DFT results

We ran DFT (r2SCAN) on SrRhNiSb2 in P4/nmm and found that its average volume per atom is 21 Å3/atom. We ran DFT-PBEsol on SrCaCo4Ga4 in P2/c ((2+2) SL) and found that its average volume per atom is 17 Å3/atom. When CuCrTe2 in R-3m is calculated with MACE-MPA-0 (machine-learned potential), the average volume per atom is 28 Å3/atom. When Pd4Ag2ZnHg in Pmmm ((3+3) SL) is calculated with hybrid DFT (HSE06), the average volume per atom is 16 Å3/atom. When Nb6InSn in Pm-3 ((1+1) SL) is calculated with DFT (r2SCAN), the average volume per atom is 19 Å3/atom. When SrLaAu4Sn4 in P4/nmm (2 + 2 superlattice) is calculated with PET-MAD-S 1.6 (machine-learned potential), the average volume per atom is 25 Å3/atom. When VRuCoPt in Pmmm is calculated with MACE-MPA-0 (machine-learned potential), the average volume per atom is 13 Å3/atom. We ran DFT-PBEsol on Rb2SrCaAsP in Pmm2 ((1+1) SL) and found that its average volume per atom is 35 Å3/atom.